Simulation summary

Ca2AsBr [No. 156] by PBE (remark: doubtful) => electron effective mass m* 0.74 mₑ
AgCs5SeS2 [No. 8] by PBEsol+D3 => electron effective mass m* 0.32 mₑ
MgCdO2 [P3m1] by r2SCAN => electron effective mass m* 0.25 mₑ
KSi3P3 [No. 62] by PBE => electron effective mass m* 0.35 mₑ
ZrHf3S4Se4 [No. 6] by PBE => electron effective mass m* 0.45 mₑ
GaAlIn2S6 [No. 146] by PBE => electron effective mass m* 0.11 mₑ
ZnMgSn6O8 [No. 1] by LDA+U => electron effective mass m* 0.45 mₑ
Sn3TiS7Se [No. 8] by r2SCAN+D3(BJ) => electron effective mass m* 0.77 mₑ
CsCrAsPTe7 [P1] by SCAN (remark: doubtful) => electron effective mass m* 0.34 mₑ
Mg2GeSiN4 [P21] by r2SCAN+D3(BJ)-ATM => electron effective mass m* 0.32 mₑ
Al2CS [No. 156] by PBEsol => electron effective mass m* 0.37 mₑ
Mg2SiGeAs4 [I-4] by PBEsol (remark: doubtful) => electron effective mass m* 0.11 mₑ